crystal, symmetry, case, theory, result, experiment
Mg2LaLi, Fm-3m, -, r²SCAN, volume per atom 27 Å³ per atom, -
LiBCl4, I-4, -, r2SCAN+rVV10, theoretical bandgap 6.6 eV, -
Al5PdTh3, P-62m, -, r²SCAN, net spin moment 0.0 μ_B/atom, -
PtY4Te3, Pm-3m, "wavelength: 633, thickness: 10", "PBEsol, from the optical spectrum", plasma frequency of the conduction electrons 3.63 eV, -
PbNiC4N4, P2/c, -, r2SCAN with spin-orbit coupling, r²SCAN band gap including spin–orbit coupling 1.98 eV, -
RaBe2N2, I4/mcm, temperature: 300, Boltzmann equation in r2SCAN, "κ_l,avg (300 K, phonon BTE, r2SCAN) 10.44 W/(m·K)", -
Re3Zr3SiP2, P-62m, -, PBEsol, intrinsic (phonon-limited) resistivity along the easy transport direction at room temperature 26.95 uOhm cm; maximum-to-minimum directional resistivity ratio 3.03; electron-phonon resistivity at 77 K in the Ziman approximation 6.64 uOhm cm; temperature coefficient of the phonon-limited resistivity at room temperature 0.376 % per K; Drude relaxation time at room temperature 12.4 fs; PBEsol plasma energy 2.84 eV, -
AlGaSe2, R3m, -, optB88-vdW, ρ 4.18 g/cm3, -
BeCuIrMg, F-43m, -, "phonons alone in r2SCAN, at 300 K", r2SCAN electron mean free path at room temperature 13.7 nm, -
Na2CdSnTe4, I-42m, -, r2SCAN+rVV10, lowest optical phonon frequency 44 cm^-1; highest phonon frequency at Γ with the non-analytical term correction 201 cm^-1; frequency of Na vibrating in phase with its periodic images 89 cm^-1, -
RbPbBr3 (rubidium lead bromide), R-3, -, HSE06, theoretical E_g^dir 4.40 eV; theoretical band gap with SOC 3.63 eV, -
BaGe3, P63/mmc, -, r²SCAN, ρ 5.72 g/cm3; formation energy with respect to competing phases 77 meV/atom; E_coh 3.81 eV/atom; Fermi-level density of states 0.34 per eV per atom, -
BaBrO4Cl, Cm, -, r²SCAN, high-frequency dielectric constant ε_∞ (r2SCAN) 3.23, -
ZrCl3 (zirconium trichloride), R-3c, -, "r2SCAN+D4, from the optical spectrum", plasma frequency of the conduction electrons 2.67 eV, -
MoTaTe4, Pm, -, r2SCAN with spin-orbit coupling, average spin splitting at the Fermi level (r2SCAN) 140 meV, -
Li4TiO4 (lithium orthotitanate), Cmcm, gap: G0W0, the Bethe-Salpeter equation (on r2SCAN's bands), E_b^BSE (lowest singlet exciton) 2.419 eV; energy of the first bright exciton relative to the lowest singlet exciton 452 meV; energy of the first non-dark singlet exciton relative to the lowest singlet 187 meV; total oscillator strength per unit volume of the lowest-energy bright exciton 0.40 per nm³; lowest bright exciton oscillator strength for optimally polarised light 1.2 per nm³; singlet–triplet energy gap ΔE_ST 144.5 meV, -
LaYAu, Pnma, -, r²SCAN, volume per atom 29 Å³ per atom, -
Li4SCl2, R-3m, -, "a learned potential, on a structure that the potential relaxed and DFT didn't", "V_MLIP (MLIP-relaxed geometry, not DFT-relaxed) 17.78 Å³ per atom; MLIP formation energy (MLIP-relaxed structure, no DFT relaxation) -1.849 eV/atom; ML-potential decomposition energy (negative if stable, structure relaxed by the potential and not by DFT) 37 meV/atom", -
cubic molybdenum trioxide, -, "gap: HSE06, wavelength: 589, thickness: 500", "r2SCAN with independent particles and HSE06's gap, at long wavelengths", static refractive index in the independent-particle approximation 3.12; static birefringence Δn (IPA) 0.000, MoO3 (Pnma): refractive index 2.3
Pd3V2S8, Pbam, -, r²SCAN, theoretical bandgap 0.5 eV, -
AuCu3-type In3Yb, -, -, anisotropic Eliashberg theory in PBEsol, anisotropic Eliashberg T_c 0.0 K, -
Ge3Si2O25P6, P-31c, -, HSE06, theoretical bandgap 6.6 eV, -
ScCuS2, P3m1, -, r²SCAN, net spin moment 0.0 μ_B/atom, -
In5Te6Cl3, Pm, -, DD-r2SCANH with spin-orbit coupling, theoretical bandgap 1.8 eV, -